Computed values

[ωB97M-V//ωB97X-D3(BJ)] gas-phase dissociation Zr(SiMe3)(OMe)3⁻ → Zr(OMe)3 + SiMe3⁻ (remark: not checked against measurements; the ion is at best metastable; a dipole-bound anion wouldn't show in this basis): dissociation energy at 0 K = 1.61 eV
[ωB97M-V//ωB97X-D3(BJ)] gas-phase dissociation HfCl2(NMe2)⁺ → HfCl2 + NMe2⁺ (rearranged) (remark: not checked against measurements): dissociation energy at 0 K = 2.89 eV
[ωB97M-V//ωB97X-D3(BJ)] gas-phase dissociation Co(vtms)(CO)(NO)⁺ (rearranged) → Co(vtms)(CO)⁺ + NO, vtms: vinyltrimethylsilane (remark: not checked against measurements; spin-contaminated): dissociation energy at 0 K = 0.82 eV
[ωB97M-V//ωB97X-D3(BJ)] gas-phase dissociation Zr(NHMe)(NMe2)3⁻ → Zr(NMe2)3⁻ + NHMe (remark: not checked against measurements; the ion is at best metastable): dissociation energy at 0 K = 3.49 eV
[ωB97M-V//ωB97X-D3(BJ)] gas-phase dissociation Ru(vtms)(CO)3⁻ (rearranged) → Ru(vtms)(CO)2⁻ + CO, vtms: vinyltrimethylsilane (remark: not checked against measurements): dissociation energy at 0 K = 1.42 eV
[ωB97M-V//ωB97X-D3(BJ)] gas-phase dissociation Ti(tBu)(OMe)3⁺ → Ti(tBu)(OMe)2⁺ + OCH3 (remark: not checked against measurements): dissociation energy at 0 K = 3.29 eV
[ωB97M-V//ωB97X-D3(BJ)] gas-phase dissociation Hf(NMe2)3(OSiH3)⁻ → Hf(NMe2)3 + SiH3O⁻ (remark: not checked against measurements; the ion is at best metastable): dissociation energy at 0 K = 2.47 eV
[ωB97M-V//ωB97X-D3(BJ)] gas-phase dissociation Si(NH2)(NMe2)2⁺ → Si(NH2)(NMe2) + NMe2⁺ (rearranged) (remark: not checked against measurements): dissociation energy at 0 K = 2.58 eV
[ωB97M-V//ωB97X-D3(BJ)] Mn(NH2)(CO)2⁻ + CO dissociation channel of gas-phase Mn(NH2)(CO)3⁻ (remark: not checked against measurements; unsure, as CCSD(T) disagrees; the double hybrid and the other functionals disagree; a ground state's spin is unsure; spin-contaminated): dissociation energy at 0 K = 1.13 eV
[ωB97M-V//ωB97X-D3(BJ)] gas-phase dissociation TaCl(NMe2)⁺ → TaCl + NMe2⁺ (rearranged) (remark: not checked against measurements; a ground state's spin is unsure): dissociation energy at 0 K = 3.21 eV
[ωB97M-V//ωB97X-D3(BJ)] the gas-phase dissociation VCl3(NHtBu)⁻ → VCl2(NHtBu) + Cl⁻ (remark: not checked against measurements): dissociation energy at 0 K = 2.79 eV
[ωB97M-V//ωB97X-D3(BJ)] gas-phase dissociation Hf(NH2)(NMe2)3⁺ → Hf(NH2)(NMe2)2 + NMe2⁺ (rearranged) (remark: not checked against measurements): dissociation energy at 0 K = 2.86 eV
[ωB97M-V//ωB97X-D3(BJ)] the gas-phase dissociation Pd(NH2)(hfac)⁻ → Pd(hfac)⁻ + NH2, hfac: hexafluoroacetylacetonato (remark: not checked against measurements): dissociation energy at 0 K = 2.64 eV
[ωB97M-V//ωB97X-D3(BJ)] gas-phase dissociation MnCp(CO)2(NCMe)⁻ (in loosely held pieces) → MnCp(CO)(NCMe)⁻ (rearranged) + CO, NCMe: acetonitrile (remark: not checked against measurements; the double hybrid and the other functionals disagree; the ion may have a lower form; a ground state's spin is unsure; spin-contaminated): dissociation energy at 0 K = 1.17 eV
[ωB97M-V//ωB97X-D3(BJ)] gas-phase dissociation Te(NEt2)(OH)⁺ → Te(NEt2)⁺ + OH (remark: not checked against measurements; a ground state's spin is unsure; spin-contaminated; the ion is at best metastable): dissociation energy at 0 K = 2.68 eV
[ωB97M-V//ωB97X-D3(BJ)] gas-phase dissociation Pt(MeCp)Me2(NH2)⁺ → Pt(MeCp)Me2⁺ + NH2 (remark: not checked against measurements): dissociation energy at 0 K = 1.96 eV
[ωB97M-V//ωB97X-D3(BJ)] gas-phase dissociation BBr3(NHMe2)⁻ (in loosely held pieces) → BBr2(NHMe2) + Br⁻ (remark: not checked against measurements): dissociation energy at 0 K = 1.32 eV
[ωB97M-V//ωB97X-D3(BJ)] the gas-phase dissociation NiPr2⁺ (rearranged) → (CH3)2CHNC(CH3)2⁺ + H, parent molecule: diisopropylaminyl radical (remark: not checked against measurements): dissociation energy at 0 K = 4.71 eV
[ωB97M-V//ωB97X-D3(BJ)] gas-phase dissociation Y(NH2)(NMe2)2⁺ → Y(NMe2)2⁺ + NH2 (remark: not checked against measurements): dissociation energy at 0 K = 2.36 eV
[ωB97M-V//ωB97X-D3(BJ)] gas-phase dissociation Y(OH)(OiPr)2⁺ → Y(OH)(OiPr)⁺ + OiPr (remark: not checked against measurements): dissociation energy at 0 K = 1.75 eV
[ωB97M-V//ωB97X-D3(BJ)] gas-phase dissociation La(OH)(OiPr)2⁺ → La(OH)(OiPr)⁺ + OiPr (remark: not checked against measurements): dissociation energy at 0 K = 1.35 eV
[ωB97M-V//ωB97X-D3(BJ)] the gas-phase dissociation Ag(MeCp)⁺ → Ag⁺ + MeCp (remark: not checked against measurements; unsure, as CCSD(T) disagrees): dissociation energy at 0 K = 1.91 eV
[ωB97M-V//ωB97X-D3(BJ)] gas-phase dissociation S(NHMe)(NEtMe)⁻ (in loosely held pieces) → S(NHMe)⁻ + NEtMe (remark: not checked against measurements; the ion is at best metastable): dissociation energy at 0 K = 0.48 eV
[ωB97M-V//ωB97X-D3(BJ)] gas-phase dissociation Y(OEt)3⁻ → Y(OEt)2⁻ + OEt (remark: not checked against measurements; a structure keeps a stray imaginary mode): dissociation energy at 0 K = 4.29 eV
[ωB97M-V//ωB97X-D3(BJ)] SnCl3(NiPr2)⁺(g) → SnCl3(g) + NiPr2⁺(g, rearranged) (remark: not checked against measurements; the ion is at best metastable): dissociation energy at 0 K = -0.82 eV
[ωB97M-V//ωB97X-D3(BJ)] the gas-phase dissociation LaCl3(CO)⁻ → LaCl2(CO) + Cl⁻ (remark: not checked against measurements): dissociation energy at 0 K = 3.16 eV